Ge1 Hf3 O8 [P-43m] by PBEsol → Poisson's ratio from the Hill-averaged bulk and shear moduli 0.323, aggregate compressional wave velocity VP 6.259 km/s, transverse elastic wave velocity in the polycrystal 3.200 km/s, elastic Debye temperature θD 488.1 K